## the aqueous equilibrium [TaO(OH)3(H2O)2] + C4H7NO4 ⇌ [Ta(C4H5NO4)(OH)3] + 3 H2O, ligand, in any protonation state: L-aspartate
ωB97M-V/SMD//B3LYP-D4 with no outer waters results
remark: not checked against measurements, and ωB97M-V/SMD's mean absolute error on binding constants is 8.1 log units
log10 equilibrium constant (25 °C): 10.2
standard molar Gibbs energy of reaction at 25 °C: -58.1 kJ/mol